First-principles data

According to SCAN+rVV10, MnAg$_3$ [Pm$\bar{3}$m] (lattice fixed to that of MnPt$_3$) has a computed electronic band gap of 0.00 eV.
According to DFT-LDA, TiTaO$_4$ [P2/c] has a density of electronic states g(E) within roughly 0.4 eV on either side of the Fermi level of 0.520 states/eV per atom, a spin polarization near the Fermi level of 41.51 % and a maximum atom-resolved spin moment of 0.577 μB.
According to DD-PBE0, phosphoryl tribromide (POBr$_3$) [Pmn2$_1$] (lattice fixed to that of POCl$_3$) has a computed min. direct gap of 6.077 eV.
At the DFT (PBEsol) level, Au$_7$Cu$_2$ [C2/m] shows a density of electronic states g(E) within roughly 0.2 eV on either side of the Fermi level of 0.299 states/eV per atom.
At the r²SCAN+SOC level, SmCo2P2 [I4/mmm] (+1.6% uniaxial strain along [001]) (remark: doubtful: the cells may be in different spin or electronic states, so their differences needn't come from the stated change) shows a density of electronic states g(E) within roughly 0.2 eV on either side of the Fermi level of 1.007 states/eV per atom, a maximum atom-resolved spin moment of 5.206 μB and a largest absolute orbital contribution to an atom's magnetic moment of 0.734 μB.
At the DFT (PBEsol) level, Co$_2$PtPd [Pmmm] shows a K$_0$ of 231 GPa.
At the vdW-DF3-opt1 level, H$_8$N$_2$ClF [F$\bar{4}$3m] shows a cell volume per atom of 7.6 Å³ per atom.
At the r²SCAN+rVV10 level, rock salt germanium(II) selenide (at p = 2 GPa) shows an a-axis lattice constant of 5.538 Å, a calculated density of 5.928 g/cm3, an avg. NN distance r$_{NN}$ of 2.769 Å and a mean Se-site bond distance (CN = 6) of 2.769 Å. As measured, GeSe (Pnma) at ambient pressure has a density of 5.6 g/cm³. As measured, GeSe (high-temperature cubic B1, Fm-3m) at ambient pressure has a = 5.73 Å.